DFT results

Ce3CmV4O16 [C222]
functional: r²SCAN+U
site moments (Cm): 6.46 μB

NpBr3Cl [Pmma]
functional: r²SCAN+rVV10
mean Bader basin volume (Np): 19.6 Å³
mean Bader basin volume (Br): 37.5 Å³
mean Bader basin volume (Cl): 33.4 Å³

CsTiI2Cl [Cmcm]
functional: r²SCAN+U+rVV10
magnetic moment: 0.00 μB/atom

CmIrH6 [R-3m]
functional: r2SCAN
theoretical band gap: 2.25 eV

AgPtSe4 (silver platinum selenide) [Imma]
functional: r²SCAN+rVV10
formation energy: -0.16 eV/atom

Rb2KHg2F7 (rubidium potassium mercury fluoride) [I4/mmm]
functional: r2SCAN
mean Bader charge (Rb): 0.91 e
mean Bader charge (K): 0.92 e
mean Bader charge (Hg): 1.30 e
mean Bader charge (F): -0.76 e

KAsSeO6 [P312]
functional: r2SCAN
distance to the next valence band: 0.01 eV

La2FeAuC [P4/mmm]
functional: r2SCAN
mean Bader charge (La): 1.53 e
mean Bader charge (Fe): 0.09 e
mean Bader charge (Au): -1.43 e
mean Bader charge (C): -1.73 e

NaPbMoF6 [P-31c]
functional: r²SCAN+U
energy above hull: 7 meV/atom
density: 5.07 g/cm³
formation energy with spin-orbit coupling: -2.733 eV/atom

SrCu8As4 (strontium copper arsenide) [I4/m]
functional: r2SCAN
volume: 16.0 Å³/atom

CsCuScTe3 (cesium copper scandium telluride) [P21/m]
functional: r²SCAN+rVV10
states at the Fermi level: 0.35 per eV per atom

Cs2BeSiS4 [Fddd]
functional: HSE06
theoretical least direct gap: 4.66 eV
theoretical band gap with spin-orbit coupling: 4.42 eV

BaIrAl2 intermetallic [R3m]
functional: r2SCAN
absorption of a small sphere in water (400 to 700 nm): 33 μm²/μm³
absorption of a small sphere in water (700 to 1350 nm): 6.2 μm²/μm³

CePd2In [P63/mmc]
functional: r2SCAN
magnetic moment: 0.00 μB/atom

C9H9N3O2 [P-1]
functional: r²SCAN+rVV10
elastic constant (C44): 3.1 GPa
elastic constant (C55): 11.0 GPa
elastic constant (C66): 2.5 GPa
elastic constant (C14): -0.6 GPa
elastic constant (C15): -1.0 GPa
elastic constant (C16): -1.2 GPa

LaMg2In2 intermetallic [I4/mmm]
functional: r2SCAN
states at the Fermi level: 0.31 per eV per atom